| Crystal | Symmetry | Case | Theory | Remark | Result |
|---|---|---|---|---|---|
| perovskite-type LaLuO3 | - | (111) film at 0% biaxial strain, space group Pnma | HSE06 on r2SCAN+rVV10 geometries | not checked against measurements; 4f levels left out | calculated VBM–CBM gap 6.59 eV |
| PtAl2 | Fm-3m | interstitial O (O_i) diffusion | PBEsol on rescaled r2SCAN geometries | not checked against measurements; the lowest interstitial has a host atom off its site, which may take a high barrier to reach; in the undisturbed crystal it would dissolve less, bind to vacancies more strongly and perhaps move faster; reaching this path from the most stable site may cost more | 3D migration energy barrier E_m without zero-point correction 0.89 eV; migration energy E_m for three-dimensional diffusion including r2SCAN ZPE 0.87 eV |
| indium gallium oxide (amorphous, 1 In per 5 Ga) | - | O atom (bonded to 3 Ga; 3.06 Å from the defect) at an O vacancy (charge +2; the missing O was bonded to 3 Ga; nearest metals Ga at 1.9 Å, Ga at 2.2 Å, Ga at 2.8 Å, Ga at 3.0 Å and Ga at 3.3 Å) | HSE06 on r2SCAN geometries | such values missed their lab check; a learned potential made the glass; includes a lasting rearrangement of the glass | C_Q(¹⁷O) 5.10 MHz |
| amorphous phase of In-Ga-Zn-O with 1:2:1 cation stoichiometry | - | Ga atom (bonded to 5 O; 3.97 Å from the defect) at interstitial H (charge -1; as H on metal; nearest metals Zn at 1.6 Å, Zn at 1.8 Å, Zn at 2.9 Å, In at 3.3 Å and Ga at 3.5 Å) | HSE06 on r2SCAN geometries | such values missed their lab check; a learned potential made the glass; usually not the lowest form at this charge; includes a lasting rearrangement of the glass | C_Q(⁷¹Ga) -21.0 MHz |
| Nb2O5 in the amorphous state | - | reaction Nb-O + H2 → Nb-H + H-O of one molecule with one Nb-O bond, at one 1.88 Å bond picked for a low transition state and for a low product, with the attacked Nb bonded to 5 O, and the leaving O to 2 Nb at an angle of 99° to the bond | PBE0-D3(BJ) on r2SCAN+rVV10 geometries | a learned potential made the glass; reducing the cations instead may be far more favourable; the attacked bond doesn't fully break | calculated gamma-point energy gap of the simulation cell at the TS geometry 4.82 eV; calculated Γ-point electronic gap of the cell in the reaction's final state 4.83 eV |
| rutile SnO2(110) hydroxylated with 4.7 terminal + 4.7 bridging OH nm⁻², with 9.3 OH nm⁻² exchanged for Br | - | 1.29 nm² cell | r2SCAN+rVV10 | from a provisional projection; sensitive to the slab's thickness | average ICOHP of the Br-Sn bonds for added Br coordinated to 1 Sn -4.91 eV; ICOBI bond index of the Br–Sn bonds, averaged over added Br with Sn coordination number 1 0.73 |
| indium zinc oxide (amorphous, 5 In per 1 Zn) | - | O atom (bonded to 3 In at 2.02 to 2.07 Å), defect-free, quenched sample 3 | r2SCAN with semicore states | such values missed their lab check; a learned potential made the glass | C_Q(¹⁷O) 4.69 MHz |
| Ta2N | P-31m | Sb migration by the vacancy mechanism, on Ta's site, paired with a vacancy of Ta | DFT-r2SCAN | not checked against measurements; activation energies built on it missed their lab check | migration barrier within the (001) plane 4.38 eV; upper bound on the 3D migration barrier 4.57 eV; highest saddle-point energy for solute jumps, relative to the most stable solute–vacancy pair 4.13 eV |
| aqueous cleavage of the Si-Si bond of Si(OH)3-Si(OH)3 (a cluster model of silicon) by F⁻ | - | 3 further explicit waters, etchant at 1 mol/L, associative path | LC-ωPBE-D3(BJ)/SMD//B3LYP-D4 | this method missed its lab check | Δ‡G at 25 °C (greatest increase from the reactants or any preceding local minimum) 92.3 kJ/mol; log10 k (Eyring, per bond, k in s⁻¹, 25 °C, 1 M etchant) -3.4 |
| zinc-blende GaP | F-43m | Sb on Ga's site, charge -1, spin 1/2, about C3v symmetry, nucleus: Sb with 3 P at 2.59 Å, part of the defect and with the most spin | DD-PBE0 on HSE06 geometries | - | e²qQ/h for ¹²¹Sb 353 MHz; spin density integrated over the atom's Voronoi cell 0.313 electrons |
| indium zinc oxide (amorphous, 1 In per 1 Zn) | - | O atom (bonded to 1 In and 3 Zn; 3.24 Å from the defect) at an O vacancy (charge 0; the missing O was bonded to 1 In and 3 Zn; nearest metals In at 1.9 Å, Zn at 2.0 Å, Zn at 2.3 Å, Zn at 2.4 Å and In at 2.9 Å) | HSE06 on r2SCAN geometries | such values missed their lab check; a learned potential made the glass; it may ionize in a larger cell | C_Q(¹⁷O) 2.39 MHz |
| beta-Ga2O3 | - | complex of Cl on the O site and Be on the Ga site (ClO–BeGa), charge 0, on the Ga site with 4 O at 1.84 to 1.87 Å and the O site with 3 Ga at 1.84 to 1.94 Å, atom: O with 1 Be at 1.63 Å and 3 Ga at 2.04 to 2.06 Å, 1.6 Å from the defect | r2SCAN ΔSCF | such values missed their lab check | oxygen 1s core-electron binding energy minus its value at the same site in the defect-free lattice -0.37 eV; O 1s core-level shift with respect to the site-averaged pristine bulk value -0.27 eV; initial-state term of ΔE_B(O 1s) (defective minus perfect crystal, same site) -0.51 eV; final-state contribution to the O 1s core-level shift relative to the same site in the perfect crystal 0.14 eV |
| InP | - | Pd on the In site (PdIn), net spin 3 μB at charge 0 and 2 μB at charge -1 | DD-r2SCAN + one-dimensional multiphonon theory with HSE06 coupling | the spin is unsure; from an extrapolated curve; other routes probably dominate; such values missed their lab check badly, and real capture can be far faster | direct NMP electron capture cross section, 300 K, charge state 0 4e-23 cm² |
| Bi at the Σ19 (116)[1-10] symmetric tilt grain boundary in bcc Mo | - | one solute atom per 0.61 nm² | DFT-PBEsol | the same calculation in r2SCAN missed its lab check | solute segregation energy to the lowest-energy site from a substitutional site in bulk Mo (negative if bound) -2.06 eV |
| ligand-exchange pathway from TiHF3 + AlH3 to TiH2F2 + AlH2F in the gas phase | - | - | ωB97M-V//ωB97X-D3(BJ) | not checked against measurements | ΔH_r(T = 298 K) 24.9 kJ/mol; reaction Gibbs energy Δ_rG at 100 °C and 1 bar 18.5 kJ/mol; reaction Gibbs energy Δ_rG at 200 °C and 1 bar 16.8 kJ/mol; reaction Gibbs energy Δ_rG at 300 °C and 1 bar 15.1 kJ/mol; reaction Gibbs energy Δ_rG at 400 °C and 1 bar 13.3 kJ/mol |
| inward diffusion of S at the Si-terminated CoSi2(111) surface | - | 2.0 S atoms/nm², from its most stable site on the surface to that up to 2.58 Å deep | rev-vdW-DF2 | not checked against measurements; the thin clean slab is slightly more stable with its upper planes slid; a lower route may have been missed; the saddle leads to a state with a displaced host atom | zero-point-exclusive overall barrier height 4.37 eV; ZPE correction to E_a 0.01 eV |
| α-cristobalite SiO2(101) with a single-silanol density of 4.9 nm⁻² | - | reaction O-SiH2(NHtBu)* + NH3 → O-SiH(NH2)(NHtBu)* + H2 (co-reactant's ligand exchange; following O-H* + SiH2(NHtBu)2 → O-SiH2(NHtBu)* + tBuNH2; the grafted Si is bonded to one O of the surface), 1.63 nm² cell | transition-state theory on rev-vdW-DF2//r2SCAN+rVV10 | r2SCAN+rVV10 missed its lab check on barriers; a higher saddle may lie on the way | common logarithm of the reaction rate in s⁻¹ per open site under 1 Torr of reactant gas at 100 °C -10.1; common logarithm of the reaction rate in s⁻¹ per open site under 1 Torr of reactant gas at 200 °C -7.8; common logarithm of the reaction rate in s⁻¹ per open site under 1 Torr of reactant gas at 300 °C -6.3; common logarithm of the reaction rate in s⁻¹ per open site under 1 Torr of reactant gas at 400 °C -5.3; log_10 k(100 °C) for barrier crossing by the adsorbed reactant (k in s⁻¹) -7.5; log_10 k(200 °C) for barrier crossing by the adsorbed reactant (k in s⁻¹) -3.7 |
| amorphous In-Ga-Zn oxide (In:Ga:Zn = 1:1:2) | - | O atom (bonded to 1 Ga and 3 Zn; 3.00 Å from the defect) at an O vacancy with one H 3.1 Å away (charge -1; as H on metal; the missing O was bonded to 1 In, 1 Ga and 2 Zn; the metals nearest to the vacant site are In at 1.7 Å, In at 2.1 Å, Zn at 2.2 Å, Ga at 2.7 Å and Zn at 3.2 Å) | HSE06 on r2SCAN geometries | such values missed their lab check; a learned potential made the glass; metals trap two of the electrons, and in HSE06 such forms are almost never as stable as charge +1; includes a lasting rearrangement of the glass | C_Q(¹⁷O) 2.07 MHz |
| amorphous Ga-Zn oxide (Ga:Zn = 5:1) | - | Ga atom (neighbours O at 1.82, 1.83, 1.86 and 1.89 Å; nearest metal Ga at 2.90 Å; 4.24 Å from the defect) at an O vacancy with one H 2.5 Å away (charge 0; as H on metal; the missing O was bonded to 2 Ga and 1 Zn; the metals nearest to the vacant site are Ga at 1.7 Å, Ga at 1.8 Å, Zn at 2.4 Å, Ga at 2.9 Å and Ga at 3.1 Å) | DFT-r2SCAN | a learned potential made the glass; this form is never the stable one in HSE06 | local s spin magnetization inside the PAW sphere 0.001 electrons; p-electron spin moment of the atom within its PAW sphere 0.002 electrons; atomic d spin population ρ_d within the PAW radius 0.001 electrons |
| indium gallium oxide (amorphous, 3 In per 1 Ga) | - | O atom (neighbours Ga at 1.86 Å (which has 4 O), In at 2.23 Å (5 O), In at 2.26 Å (6 O), In at 2.59 Å (6 O); 2.4 Å from the defect) at an O vacancy (charge +2; the missing O was bonded to 3 In and 1 Ga; nearest metals In at 1.9 Å, In at 2.2 Å, Ga at 2.4 Å, In at 2.6 Å and In at 3.3 Å) | DFT-r2SCAN | such values missed their lab check; a learned potential made the glass; the sign means little, as η is near 1 | C_Q(¹⁷O) 3.22 MHz; η_Q 0.88 |
| the third transition state in the aqueous cleavage of the Si-Ge bond of Si(GeH3)(OH)2-GeH3 (a cluster model of SiGe) by OH⁻ | - | 6 further explicit waters, etchant at 1 mol/L, associative path; at this point: H transfer | B3LYP-D4/C-PCM | - | Si–Ge_LG distance (LG: leaving group) 4.156 Å; unsigned wavenumber of the imaginary mode 1358 1/cm |
| WC | P-6m2 | interstitial S (S_i) diffusion, at rest S takes a site of C and pushes that atom out, in the slowest direction, along [001] | r2SCAN+rVV10 + harmonic transition-state theory on rescaled r2SCAN geometries and vibrations | not checked against measurements; the small cell strains the saddle, raising its energy; a lower path may have been missed; most of the impurity would be trapped at vacancies, so a measured diffusivity would be lower | common logarithm of the diffusion constant in m² s⁻¹ at 100 °C -76.0; common logarithm of the diffusion constant in m² s⁻¹ at 400 °C -45.3; common logarithm of the diffusion constant in m² s⁻¹ at 800 °C -31.1; diffusion activation energy Q (from the slope of the Arrhenius plot at 400 °C) 5.10 eV; log₁₀ of the diffusivity prefactor in m²/s at 400 °C -7.1 |
| polar orthorhombic (Pca21) HfO2 with Gd on 6.25% of the cation sites and compensating vacancies on 1.56% of the O sites | - | clamped to the polar phase's (001) plane at 0% biaxial strain, in its own lowest orientation, one quasi-random Hf30Gd2O63 cell | r2SCAN+rVV10 | - | effective coordination number (ECN) of Gd 6.4; average length of bonds to Gd 2.290 Å; effective coordination number (ECN) of Hf 6.7; average length of bonds to Hf 2.129 Å; effective coordination number (ECN) of O 3.4; average length of bonds to O 2.134 Å |
| transition structure for the gas-phase insertion reaction between SiH2Cl2 and GeH2 to give GeH2ClSiH2Cl | - | singlet path | ωB97X-D3(BJ) | - | imag. freq. (abs. value) 164 1/cm; sum of Hirshfeld charges on the atoms of the first reactant -0.03 e |